First-principles data

Calculations on an O atom (of a hydroxyl; neighbours Ga at 1.84 Å (which has 4 O), Ga at 1.95 Å (5 O); H at 0.977 Å; 0.98 Å from the defect) at interstitial H (charge +1; as a hydroxyl; nearest metals Ga at 2.4 Å, Ga at 2.4 Å, Ga at 2.8 Å, Zn at 2.9 Å and Ga at 3.0 Å) in a-GaZnO (Ga:Zn = 5:1) with HSE06 on r2SCAN geometries (remark: such values missed their lab check; a learned potential made the glass) yield a ¹⁷O quadrupole coupling constant (C_Q) of 7.75 MHz and an asymmetry parameter η of the electric field gradient tensor of 0.64. Calculations on an O atom (bonded to 1 In and 3 Zn; 3.77 Å from the defect) at interstitial H (charge +1; as a hydroxyl; nearest metals Zn at 2.3 Å, Zn at 2.4 Å, Zn at 2.5 Å, Ga at 2.8 Å and Zn at 2.8 Å) in amorphous multicomponent oxide with In, Ga and Zn cations in a mole ratio of 1:3:6 with r2SCAN (remark: such values missed their lab check; a learned potential made the glass) yield a ¹⁷O quadrupole coupling constant (C_Q) of 4.62 MHz and an asymmetry parameter η of the electric field gradient tensor of 0.39. Calculations on an O atom (bonded to 3 Ga at 1.82 to 1.98 Å) in a-InGaO (In:Ga = 1:5) (pristine, quenched model 5) with HSE06 on r2SCAN geometries (remark: such values missed their lab check; a learned potential made the glass) yield a ¹⁷O quadrupole coupling constant (C_Q) of 4.85 MHz. Calculations on an O atom (bonded to 1 In and 2 Ga; 2.71 Å from the defect) at interstitial H (charge -1; as H on metal; nearest metals Ga at 1.5 Å, In at 2.5 Å, Ga at 2.6 Å, Ga at 3.1 Å and In at 3.4 Å) in a-InGaO (In:Ga = 2:1) with LAK on r2SCAN geometries (remark: such values missed their lab check; a learned potential made the glass; usually not the lowest form at this charge; includes a lasting rearrangement of the glass) yield a ¹⁷O quadrupole coupling constant (C_Q) of 5.57 MHz. Calculations on an O atom (bonded to 1 In and 2 Zn; 3.83 Å from the defect) at an O vacancy holding one H (charge -1; as H on metal; the missing O was bonded to 4 In; nearest metals In at 1.5 Å, In at 2.1 Å, In at 2.2 Å, In at 2.5 Å and Zn at 3.7 Å) in amorphous In-Ga-Zn oxide (In:Ga:Zn = 5:1:6) with r2SCAN (remark: such values missed their lab check; a learned potential made the glass; it may ionize in a larger cell; metals trap two of the electrons, and in HSE06 such forms are almost never as stable as charge +1) yield a ¹⁷O quadrupole coupling constant (C_Q) of 4.18 MHz and an asymmetry parameter η of the electric field gradient tensor of 0.26. Calculations on an O atom (bonded to 2 In and 2 Ga at 1.89 to 2.25 Å) in amorphous phase of InGaZnO4 (3 K/ps quench) (pristine, quenched model 6) with r2SCAN (remark: such values missed their lab check; a learned potential made the glass) yield a ¹⁷O quadrupole coupling constant (C_Q) of -2.40 MHz and an asymmetry parameter η of the electric field gradient tensor of 0.88. With r2SCAN, we obtain for an O atom (bonded to 2 In, 1 Ga and 1 Zn; 3.52 Å from the defect) at an O vacancy holding one H (charge -1; as H on metal; the missing O was bonded to 2 In and 2 Ga; nearest metals Ga at 1.7 Å, Ga at 1.9 Å, In at 2.9 Å, In at 3.4 Å and In at 3.4 Å) in amorphous multicomponent oxide with In, Ga and Zn cations in a mole ratio of 3:2:1 (remark: such values missed their lab check; a learned potential made the glass; it may ionize in a larger cell; metals trap two of the electrons, and in HSE06 such forms are almost never as stable as charge +1; includes a lasting rearrangement of the glass) a ¹⁷O quadrupole coupling constant (C_Q) of 2.61 MHz and an asymmetry parameter η of the electric field gradient tensor of 0.87. With r2SCAN, we obtain for an O atom (bonded to 1 In and 3 Zn at 1.99 to 2.21 Å) in amorphous multicomponent oxide with In, Ga and Zn cations in a mole ratio of 1:1:4 (pristine, quenched model 6) (remark: such values missed their lab check; a learned potential made the glass) a ¹⁷O quadrupole coupling constant (C_Q) of -2.73 MHz and an asymmetry parameter η of the electric field gradient tensor of 0.65. Calculations on an O atom (bonded to 3 In; 3.34 Å from the defect) at interstitial H (charge -1; as H on metal; nearest metals Zn at 1.7 Å, In at 1.9 Å, In at 3.1 Å, Zn at 3.2 Å and In at 3.2 Å) in amorphous In-Ga-Zn oxide (In:Ga:Zn = 4:1:1) with LAK on r2SCAN geometries (remark: such values missed their lab check; a learned potential made the glass; usually not the lowest form at this charge) yield a ¹⁷O quadrupole coupling constant (C_Q) of 3.09 MHz. With r2SCAN, we obtain for an O atom (bonded to 3 In and 1 Zn; 3.60 Å from the defect) at an O vacancy (charge +2; the missing O was bonded to 2 In, 1 Ga and 1 Zn; nearest metals In at 2.1 Å, Zn at 2.3 Å, Ga at 2.5 Å, In at 2.7 Å and In at 3.4 Å) in amorphous In-Ga-Zn oxide (In:Ga:Zn = 4:2:3) (remark: such values missed their lab check; a learned potential made the glass) a ¹⁷O quadrupole coupling constant (C_Q) of -1.61 MHz and an asymmetry parameter η of the electric field gradient tensor of 0.70. With HSE06 on r2SCAN geometries, we obtain for an O atom (bonded to 1 Ga and 2 Zn; 3.84 Å from the defect) at an O vacancy holding two H (charge +2; as one H on metal and a hydroxyl; the missing O was bonded to 2 Ga and 1 Zn; nearest metals Ga at 1.7 Å, Zn at 2.0 Å, Ga at 2.9 Å, Zn at 3.0 Å and Ga at 3.3 Å) in a-GaZnO (Ga:Zn = 1:5) (remark: such values missed their lab check; a learned potential made the glass) a ¹⁷O quadrupole coupling constant (C_Q) of 5.06 MHz. With HSE06 on r2SCAN geometries, we obtain for an O atom (bonded to 3 Ga; 1.60 Å from the defect) at interstitial H (charge +1; as a hydroxyl; nearest metals Ga at 2.3 Å, Ga at 2.4 Å, Ga at 2.7 Å, Ga at 3.0 Å and Ga at 3.0 Å) in amorphous multicomponent oxide with In, Ga and Zn cations in a mole ratio of 1:4:1 (remark: such values missed their lab check; a learned potential made the glass) a ¹⁷O quadrupole coupling constant (C_Q) of 3.47 MHz. Calculations on an O atom (bonded to 1 In, 1 Ga and 2 Zn; 3.64 Å from the defect) at an O vacancy holding one H (charge -1; as H on metal; the missing O was bonded to 1 In and 3 Zn; nearest metals Zn at 2.0 Å, Zn at 2.2 Å, In at 2.2 Å, Zn at 2.4 Å and Zn at 3.2 Å) in amorphous In-Ga-Zn oxide (In:Ga:Zn = 2:1:3) with LAK on r2SCAN geometries (remark: such values missed their lab check; a learned potential made the glass; it may ionize in a larger cell; metals trap two of the electrons, and in HSE06 such forms are almost never as stable as charge +1) yield a ¹⁷O quadrupole coupling constant (C_Q) of -2.15 MHz. Calculations on an O atom (bonded to 1 In and 3 Zn at 1.98 to 2.07 Å) in amorphous In-Zn oxide (In:Zn = 1:3) (defect-free, quenched sample 5) with HSE06 on r2SCAN geometries (remark: such values missed their lab check; a learned potential made the glass) yield a ¹⁷O quadrupole coupling constant (C_Q) of 3.85 MHz. Calculations on an O atom (bonded to 2 Ga and 1 Zn at 1.82 to 1.89 Å) in a-GaZnO (Ga:Zn = 2:1) (pristine, quenched model 4) with HSE06 on r2SCAN geometries (remark: such values missed their lab check; a learned potential made the glass) yield a ¹⁷O quadrupole coupling constant (C_Q) of 5.85 MHz. Calculations on an O atom (bonded to 2 Ga and 1 Zn; 2.78 Å from the defect) at an O vacancy holding one H (charge -1; as H on metal; the missing O was bonded to 1 Ga and 3 Zn; nearest metals Ga at 1.8 Å, Zn at 2.6 Å, Zn at 2.6 Å, Zn at 2.7 Å and Ga at 2.8 Å) in a-GaZnO (Ga:Zn = 1:1) with HSE06 on r2SCAN geometries (remark: such values missed their lab check; a learned potential made the glass; metals trap two of the electrons; includes a lasting rearrangement of the glass) yield a ¹⁷O quadrupole coupling constant (C_Q) of 5.79 MHz. With HSE06 on r2SCAN geometries, we obtain for an O atom (bonded to 3 In; 3.69 Å from the defect) at an O vacancy with one H 2.1 Å away (charge -1; as H on metal; the missing O was bonded to 3 In; the metals nearest to the vacant site are In at 1.7 Å, In at 1.8 Å, In at 2.2 Å, In at 3.6 Å and In at 3.9 Å) in amorphous In-Zn oxide (In:Zn = 5:1) (remark: such values missed their lab check; a learned potential made the glass; the structure isn't a minimum in HSE06; metals trap two of the electrons, and in HSE06 such forms are almost never as stable as charge +1) a ¹⁷O quadrupole coupling constant (C_Q) of 5.92 MHz. Calculations on an O atom (bonded to 3 In and 1 Zn; 2.94 Å from the defect) at an O vacancy holding one H (charge -1; as H on metal; the missing O was bonded to 1 In and 3 Zn; nearest metals Zn at 1.7 Å, Zn at 1.9 Å, In at 2.0 Å, Zn at 2.1 Å and Zn at 3.3 Å) in amorphous multicomponent oxide with In, Ga and Zn cations in a mole ratio of 3:1:2 with LAK on r2SCAN geometries (remark: such values missed their lab check; a learned potential made the glass; it may ionize in a larger cell; metals trap two of the electrons, and in HSE06 such forms are almost never as stable as charge +1) yield a ¹⁷O quadrupole coupling constant (C_Q) of 2.41 MHz. With r2SCAN, we obtain for an O atom (bonded to 3 In and 1 Zn; 3.30 Å from the defect) at an O vacancy with one H 2.3 Å away (charge -1; as H on metal; the missing O was bonded to 1 In and 2 Ga; the metals nearest to the vacant site are Ga at 1.7 Å, In at 1.7 Å, Ga at 2.2 Å, Zn at 3.2 Å and In at 3.2 Å) in amorphous multicomponent oxide with In, Ga and Zn cations in a mole ratio of 2:1:1 (remark: such values missed their lab check; a learned potential made the glass; it may ionize in a larger cell; metals trap two of the electrons, and in HSE06 such forms are almost never as stable as charge +1) a ¹⁷O quadrupole coupling constant (C_Q) of -2.97 MHz and an asymmetry parameter η of the electric field gradient tensor of 0.48. With r2SCAN, we obtain for an O atom (bonded to 1 In and 3 Zn; 2.91 Å from the defect) at interstitial H (charge -1; as H on metal; nearest metals Zn at 1.6 Å, Zn at 1.6 Å, In at 2.9 Å, In at 2.9 Å and In at 3.2 Å) in a-InZnO (In:Zn = 1:1) (remark: such values missed their lab check; a learned potential made the glass; usually not the lowest form at this charge; includes a lasting rearrangement of the glass) a ¹⁷O quadrupole coupling constant (C_Q) of -2.25 MHz and an asymmetry parameter η of the electric field gradient tensor of 0.88. Calculations on an O atom (bonded to 1 In and 2 Ga at 1.83 to 2.16 Å) in a-InGaO (In:Ga = 1:2) (pristine, quenched model 5) with r2SCAN (remark: such values missed their lab check; a learned potential made the glass) yield a ¹⁷O quadrupole coupling constant (C_Q) of 4.76 MHz and an asymmetry parameter η of the electric field gradient tensor of 0.63. With HSE06 on r2SCAN geometries, we obtain for an O atom (bonded to 4 Zn; 2.53 Å from the defect) at interstitial H (charge +1; as a hydroxyl; nearest metals Zn at 2.4 Å, Zn at 2.4 Å, Zn at 2.4 Å, Ga at 2.6 Å and Zn at 2.8 Å) in a-GaZnO (Ga:Zn = 1:2) (remark: such values missed their lab check; a learned potential made the glass; includes a lasting rearrangement of the glass) a ¹⁷O quadrupole coupling constant (C_Q) of -1.35 MHz. Calculations on an O atom (bonded to 3 In and 1 Zn; 3.70 Å from the defect) at interstitial H (charge +1; as a hydroxyl; nearest metals Zn at 2.5 Å, In at 2.6 Å, In at 2.6 Å, Zn at 2.7 Å and In at 2.8 Å) in amorphous In-Zn oxide (In:Zn = 2:1) with r2SCAN (remark: such values missed their lab check; a learned potential made the glass; the sign means little, as η is near 1) yield a ¹⁷O quadrupole coupling constant (C_Q) of -1.50 MHz and an asymmetry parameter η of the electric field gradient tensor of 1. With r2SCAN, we obtain for an O atom (bonded to 4 In; to 3 In without the defect; 3.92 Å from the defect) at interstitial H (charge -1; as a hydroxyl; nearest metals In at 2.5 Å, In at 2.6 Å, In at 2.6 Å, In at 2.7 Å and In at 3.0 Å) in amorphous form of In2O3 (remark: such values missed their lab check; a learned potential made the glass; it may ionize in a larger cell; metals trap two of the electrons, and in HSE06 such forms are almost never as stable as charge +1; includes a lasting rearrangement of the glass) a ¹⁷O quadrupole coupling constant (C_Q) of 2.76 MHz and an asymmetry parameter η of the electric field gradient tensor of 0.22. Calculations on an O atom (bonded to 3 In and 1 Ga; 3.77 Å from the defect) at an O vacancy holding one H (charge -1; as H on metal; the missing O was bonded to 1 In and 2 Ga; nearest metals Ga at 1.6 Å, Ga at 1.6 Å, In at 2.3 Å, In at 3.4 Å and Ga at 3.6 Å) in amorphous In-Ga oxide (In:Ga = 1:1) with HSE06 on r2SCAN geometries (remark: such values missed their lab check; a learned potential made the glass; metals trap two of the electrons, and in HSE06 such forms are almost never as stable as charge +1) yield a ¹⁷O quadrupole coupling constant (C_Q) of -2.24 MHz. With HSE06 on r2SCAN geometries, we obtain for an O atom (bonded to 2 In and 2 Zn; 3.09 Å from the defect) at interstitial H (charge -1; as H on metal; nearest metals In at 1.8 Å, In at 1.9 Å, Zn at 2.7 Å, Zn at 3.4 Å and In at 3.4 Å) in amorphous multicomponent oxide with In, Ga and Zn cations in a mole ratio of 5:1:3 (remark: such values missed their lab check; a learned potential made the glass; usually not the lowest form at this charge; includes a lasting rearrangement of the glass) a ¹⁷O quadrupole coupling constant (C_Q) of 2.98 MHz. Calculations on an O atom (of a hydroxyl; neighbours Ga at 1.89 Å (which has 5 O), Ga at 2.05 Å (5 O); H at 1.001 Å; 1.0 Å from the defect) at interstitial H (charge +1; as a hydroxyl; nearest metals Ga at 2.4 Å, Ga at 2.4 Å, Zn at 2.6 Å, Zn at 2.7 Å and In at 2.8 Å) in amorphous multicomponent oxide with In, Ga and Zn cations in a mole ratio of 1:2:1 with r2SCAN (remark: such values missed their lab check; a learned potential made the glass) yield a ¹⁷O quadrupole coupling constant (C_Q) of 4.95 MHz and an asymmetry parameter η of the electric field gradient tensor of 0.77.